Simulation summary

We ran hybrid DFT (HSE06) on tetragonal Sr2Zn2BiSbF2 (P4mm, No. 99) and found that its mean atomic volume is 22.6 Å³ per atom.